DFT results

- theta-Al2O3 (C2/m), H–F defect pair (H_i–F_O), charge -1, spin 1/2, on the O site with 3 Al at a mean 1.83 Å, about C1 symmetry, nucleus: O with 3 Al at 1.78 to 1.85 Å, 3.37 Å from the atom with the most spin: HSE06 (remark: this charge is never the stable one) ¹⁷O isotropic hyperfine coupling constant -79.1 MHz, ¹⁷O dipolar hyperfine coupling T (A∥ = a_iso + 2T) -5.04 MHz, ¹⁷O NQCC 3.08 MHz, EFG asymmetry parameter η 0.12, net spin within the atom's Voronoi cell 0.056 electrons, s-orbital spin population in the atom's PAW sphere 0.008 electrons